DFT results

According to PBE+SOC, Ga2AlP2As [P3m1] (remark: doubtful) has a CBM effective mass of 0.37 mₑ.
At the DFT (PBE) level, the (110) surface of TaWMo2 [Fm-3m] (9.1 Å film) shows an electronic DOS in a window of about ±0.2 eV centered on the Fermi energy of 0.752 states/eV per atom.
At the DFT (PBE) level, TaNbO5(100) surface [Pmn21, No. 31] (slab thickness = 7.7 Å) (remark: doubtful: it includes the strain energy of another functional's geometry) shows a surface energy of 0.58 J m-2.
At the PET-OMat-S (machine-learned potential) level, Si6Ge3CSn2 [Cm, No. 8] shows a volume of 21.4 Å³/atom.